1. Cd4SSe2Te (P3m1), -1% biaxial strain in the (0001) plane: PBEsol lowest optical phonon at the zone centre (negative if imaginary) 19.90 cm⁻¹
2. Fe1 Nb1 Zn2 (P4/mmm): PET-OMat-S (machine-learned potential) lowest optical phonon at the zone centre (negative if imaginary) 128.0 cm⁻¹